Within r²SCAN+D3(BJ)-ATM, a (112̄0)-oriented trigonal YAgS₂ surface (P3m1, no. 156) (4.0 Å thick film) is found to have an electron affinity of 3.12 eV.
Within r2SCAN meta-GGA, a (112̄0)-oriented rhombohedral ordered K₀.₈Na₀.₂At surface (R3̄m, no. 166) (7.5 Å thick film) is found to have an electron affinity of 1.97 eV.
A 2D slab of trigonal La₂PbI₂ (P3̄m1, no. 164) (3-layer slab) was studied in HSE06+D3(BJ), where its electron affinity equals 4.07 eV.
Within r2SCAN meta-GGA, the (001) surface of CsAgTeS3 (P21/c) (12.2 Å film) is found to have an electron affinity of 4.30 eV.
Within DFT (PBEsol), a (100)-oriented tetragonal ordered CuIn₀.₅Al₀.₅Se₂ surface (I4̄2m, no. 121) (11.3 Å thick film) is found to have an electron affinity of 4.20 eV.
Within DFT (PBEsol), a (0001)-oriented rhombohedral MgMn₂F₆ surface (R3̄, no. 148) (20.3 Å thick film) (remark: doubtful: the cell's symmetry or starting geometry may have kept it from a lower structure) is found to have an electron affinity of 4.27 eV.
The (010) surface of AgAlS2 (Pna21) (3.9 Å film) was studied in r2SCAN meta-GGA, where its electron affinity equals 3.24 eV.
A (100)-cut slab of BaGaAlTe₄ (thickness ≈ 8 Å, indices referred to the ordered cell, Se substituted for the outermost Te) was studied in DFT-LDA, where its electron affinity equals 3.76 eV.
A sheet of HfSnPtS6 (P312) (4 layers) was studied in rVV10, where its electron affinity equals 5.39 eV.
a (010)-oriented monoclinic Ge₃Se₂Te surface (P2₁/m, no. 11) (10.1 Å thick film) was studied in HSE06 hybrid DFT, where its electron affinity equals 4.18 eV.
a (101̄0)-oriented trigonal Li₃TbBi₂ surface (P3̄m1, no. 164) (8.0 Å thick film) was studied in r2SCAN meta-GGA, where its electron affinity equals 3.44 eV.
Within DFT-LDA, a (100) slab of tetragonal yttrium fluoroselenide (YSeF) (P4/nmm, no. 129) (11.5 Å thick film) is found to have an electron affinity of 4.05 eV.